Simulation summary

With r2SCAN+rVV10, we obtain for the reaction O-H* + BuCHCH2 → O-(BuCHCH2·H)* (BuCHCH2 = 1-hexene) on amorphous SiO2 with a methylated surface, used as a model of SiOCH, having 2.8 Si-CH3 and 1.4 OH per square nanometer (1.45 nm² supercell) (remark: one patch of a glass that a learned potential made; the slab may have a lower form) a d_TS(H–C) of the bond formed in the reaction of 1.19 Å, a d_TS(C–O) of the bond formed in the reaction of 2.27 Å, a d_TS(O–H) of the bond cleaved in the reaction of 1.57 Å, a lower bound on the magnitude of the imaginary vibrational frequency at the transition state of 895 cm-1 and a ZPE contribution to the energy of the transition state measured from the separated reactants of -0.06 eV.